When Ru thermal ALD on Ru(0001) with RuF5 as the precursor and (CH3)3CNH2 as the co-reactant (doses: 10 Pa for 2 s then 100 Pa for 10 s, with 5 s purges) is calculated with a mean-field microkinetic model on optB88-vdW//rev-vdW-DF2 (worse than guessing on published processes) (remark: this model missed its lab check; no growth of Ru; that may be false, as this functional puts deposition too far uphill), the net Ru growth per cycle (100 °C) is 0.00 atoms/nm², the net Ru growth per cycle (200 °C) is 0.00 atoms/nm², the net Ru growth per cycle (300 °C) is 0.00 atoms/nm² and the net Ru growth per cycle (400 °C) is 0.00 atoms/nm². When an AB-type thermal ALD cycle (A = [RuCl2(CO)3]2, B = SiH3CH3) for RuSi on the Ru/Si termination of CsCl-type RuSi(110) (doses: 10 Pa for 2 s then 100 Pa for 10 s, with 5 s purges) is calculated with a mean-field microkinetic model on rev-vdW-DF2 (worse than guessing on published processes) (remark: this model missed its lab check; growth from the precursor alone may be false; the model has no sink for the precursor's carbon, so any that stays limits growth; saturation is unsure, as dense layers rebuild the surface; self-limited growth, off the film's composition, with solid C favoured), the net Ru growth per cycle (200 °C) is 8.6 atoms/nm² and the net Si growth per cycle (200 °C) is 0.41 atoms/nm².